DFT results

Formula	Case	Method	Remark	Number of the slab's bonds left broken between the atoms that remain, after relaxing	Number of bonds formed anew between the slab's remaining atoms, relaxed structure
fluorinated monoclinic HfO2(-111), with 18.3 F per nm², after adding 3.1 HF per nm²	one impact of a neutral 25 eV Ar atom, normal incidence at 0 K, aimed 0.1 Å off the highest Hf, the path missing an F 1.7 Å above the top by 0.82 Å and a top-level Hf by 0.10 Å	PBEsol molecular dynamics	not checked against measurements; one trajectory, not a mean	1	0.00